Compound  Space group  Theory  Heat of formation [eV/atom]
Ba2Pd6AgSi  C2/m, monoclinic  r2SCAN  -0.55
RbTl3U2Te6  C2/m  r2SCAN+rVV10  -0.78
Pa2Os2In  P4/mbm, tetragonal  r2SCAN  -0.40
Nd3N2SeBr  Pnma, orthorhombic  r2SCAN+rVV10  -1.85
Cu2MnSiS4  I-42m, tetragonal  r2SCAN  -0.71
Na2GaAlTe4  I-4, tetragonal  r2SCAN+rVV10  -0.74
Zr4CrBi2  I4/mcm  r2SCAN  -0.35
C10H8N2Se  P-1, triclinic  r2SCAN+rVV10  0.08
Th5Sb4As  R-3m  r2SCAN+rVV10  -1.18
NbRuIrZn  F-43m  r2SCAN  -0.51
ThCd2  P6/mmm  r2SCAN  -0.21
chromium(III) telluride  R-3, rhombohedral  r2SCAN+rVV10  -0.46